amorphous SiO2 with 4.1 OH per nm², reaction O-H* + Ru(EtCp)2 → O-Ru(EtCp)* + EtCpH (Ru(EtCp)2 = bis(ethylcyclopentadienyl)ruthenium) at a full inhibitor layer of dichlorodimethylsilane (bound by SiMe2Cl2 + H* → SiC2H6Cl* + HCl; 2.8 per nm²), less one molecule per cell,, 1.45 nm² cell, gas at 10 Pa | transition-state theory on ωB97M-V//r²SCAN+rVV10 (remark: not checked against measurements; one patch of a glass that a learned potential made; the slab has a lower form; with estimated vibrations) | log10 of the net rate per site in s⁻¹, ignoring competing reactions (150 °C) -25.9 | log10 of the net rate per site in s⁻¹, ignoring competing reactions (250 °C) -21.6 | log10 of the net rate per site in s⁻¹, ignoring competing reactions (350 °C) -18.6